First-principles data

crystal  space group  case  method  remark  formation energy [eV]
trigonal In$_2$AlP$_3$  #156  $\mathrm{V_{In}}^{0}$ center (site 1 of 2), 24-atom cell, from the pure elements  r2SCAN  doubtful: it includes the strain energy of another functional's geometry  4.87
trigonal TaW$_3$Se$_4$Te$_4$  #156  $\mathrm{Te_{Se}}^{0}$ center (site 1 of 4), 36-atom cell, from the pure elements  rVV10  -  0.58
trigonal ordered Mg$_{0.5}$Zn$_{0.5}$O  #156  $\mathrm{Zn_{Mg}}^{0}$ center (site 2 of 2), 32-atom cell, from the pure elements  PBEsol  -  2.41
Mo₂TiWTe₈  Cm  neutral missing Mo atom (v_{Mo}), 24-atom supercell, elemental reference states  optB88-vdW  doubtful: it includes the strain energy of another functional's geometry  2.50
trigonal ordered Cd$_{0.5}$Zn$_{0.5}$S  #156  $\mathrm{Zn_{i}}^{0}$ center, 36-atom cell, from the pure elements  LDA  doubtful: it includes the strain energy of another functional's geometry  1.97
orthorhombic Nb$_2$CN  #25  $\mathrm{V_{Nb}}^{0}$ center (next to 4 C and 2 N), 32-atom cell, from the pure elements  PBE  -  4.30
rhombohedral ordered InP$_{0.25}$As$_{0.25}$Sb$_{0.5}$  #160  $\mathrm{P_{As}}^{0}$ center, 32-atom cell, from the pure elements  r2SCAN  -  0.18
SnNbVS6  Cm  neutral S vacancy (next to 2 Nb and 1 Sn), 27-atom cell, from the pure elements  LDA  doubtful: it includes the strain energy of another functional's geometry  1.60
spinel cobalt(II) chromite  #227  $\mathrm{V_{O}}^{0}$ center, 28-atom cell, from the pure elements  r2SCAN  -  5.62
rhombohedral ordered In$_{0.5}$Ga$_{0.5}$Se$_{0.75}$Te$_{0.25}$  #160  $\mathrm{Ga_{i}}^{0}$ center, 32-atom cell, from the pure elements  r2SCAN+rVV10  -  1.48
orthorhombic Mg$_5$ZnO$_6$  #65  $\mathrm{Zn_{Mg}}^{0}$ center (site 2 of 3), 24-atom cell, from the pure elements  PBEsol  -  2.86
hexagonal ordered Sc$_{0.5}$Al$_{0.5}$N  #187  $\mathrm{V_{Sc}}^{0}$ center, 48-atom cell, from the pure elements  PBE  doubtful: it includes the strain energy of another functional's geometry  8.74